## AsC2Hf4In (P-6m2, #187)
DFT (r2SCAN) results
single-crystal elastic constant C11: 282 GPa
single-crystal elastic constant C12: 78.1 GPa
single-crystal elastic constant C13: 94.0 GPa
single-crystal elastic constant C33: 279 GPa
single-crystal elastic constant C44: 105 GPa

## AsGeSc4Se2 (P2/m, #10)
DFT (r2SCAN) results
As 4s electron count per atom (filled states): 1.6
centroid of the occupied As 4s PDOS (E_F = 0): -11.53 eV
As 4p electron count per atom (filled states): 4.1
centroid of the occupied As 4p PDOS (E_F = 0): -3.34 eV
Se 4p electron count per atom (filled states): 4.8
centroid of the occupied Se 4p PDOS (E_F = 0): -4.69 eV

## CsF4PbTl (I4mm, #107)
DFT (r2SCAN) results
main component V_zz of the EFG tensor at Pb: -9.75 ×10²¹ V/m²
EFG asymmetry parameter η at the Pb site: 0.00

## BaCaGe (Pnma, #62)
r2SCAN shifted to the HSE06 gap results
n_a(589 nm): 4.27
RI at 589 nm (along b): 3.51
n (E ∥ c, λ = 589 nm): 3.90

## BaCu4As2 (Cmmm)
DFT (r2SCAN) results
R(450 nm): 38 %
R(550 nm): 41 %
R(633 nm): 36 %
R(650 nm): 35 %

## NbTe2 (P-6m2)
r2SCAN+rVV10 results
net magnetization: 0.14 Bohr magnetons per atom

## CF3Y3 (R-3, #148)
DFT (r2SCAN) results
volume per atom: 16.0 Å³/atom

## Cu2GaGeY (P4/nmm, #129)
DFT (r2SCAN) results
E_form: -0.56 eV/atom

## K2Na3TlBr6 (C2/m)
r2SCAN+rVV10 results
mean K Bader volume: 21.4 Å³
mean Na Bader volume: 9.9 Å³
mean Tl Bader volume: 32.1 Å³
mean Br Bader volume: 43.1 Å³

## CuMg2Pt (P4/mmm, #123)
DFT (r2SCAN) results
unscreened free-electron (Drude) plasma energy: 7.13 eV
minimum principal-axis bare plasma energy ħω_p,min: 5.56 eV
lowest plasmon frequency: 11.56 eV
quasi-static Q_LSPR (−ε_1/ε_2) at 633 nm: 0.98
opaque-surface solar absorptance α_sol: 24 %
luminous transmittance T_lum for a 10 nm thin film: 29 %

## Se3SnU (P21/m, #11)
r2SCAN+rVV10 results
shortest Sn–Se distance: 2.76 Å
shortest U–Se distance: 2.87 Å

## pentahydrite (MgSO4·5H2O)
r2SCAN+rVV10 results
energy above the convex hull: 0.0 meV/atom
crystal binding energy relative to isolated atoms: 3.97 eV/atom
ρ_calc: 2.00 g/cc
expt.: density 1.93 g/cm³ (pentahydrite)